DFT results

According to r²SCAN+U shifted to the HSE06 gap, CsFe₂P₅O₁₆ [Pc] has a static refractive index n(0) of 1.64, an optical dielectric constant of 2.70, a real refractive index (589 nm) of 1.67, a Δn (long-wavelength limit) of 0.023, a birefringence at a wavelength of 589 nm of 0.026 and an Abbe no. of 32.

At the r2SCAN level, La₂Mg₅ [Ibam] shows a shortest Mg–Mg bond length of 3.01 Å and a distance between the nearest lanthanum and magnesium atoms of 3.27 Å.

According to r2SCAN, ScCoNiAl [F4̄3m] has an intraband plasma frequency of 4.04 eV, an rms band velocity at the Fermi level of 4.70 ×10⁵ m/s and a product of resistivity and mean free path of 15.2 ×10⁻¹⁶ Ω m².

According to r2SCAN, UPd₂Ge₂ [I4/mmm] has a reflectance (λ = 450 nm) of 44 %, a reflectance (λ = 550 nm) of 47 %, a reflectance (λ = 633 nm) of 48 % and a reflectance (λ = 650 nm) of 49 %.